Simulation summary

## interstitial O near the interface of amorphous La2O3 on amorphous SiO2, 1.8 Å into the amorphous La2O3 from interface 1, bonded to 4 La at charge +2, bonded to 4 La at charge -2
HISS results
remark: one site in one model; the defect moves or rebonds away from this site; not converged with the cell's size; its depth differs with its charge; the same calculation in HSE06 missed its lab check
Et − Ev (+2/0), a-La₂O₃: 1.77 eV

## O vacancy near the amorphous La₂O₃/amorphous HfO₂ interface, 0.5 Å from interface 1 on the amorphous HfO₂ side
HSE06 results
remark: one site in one model; this method missed its lab check
Et − Ev (+1/0), a-La₂O₃: 3.62 eV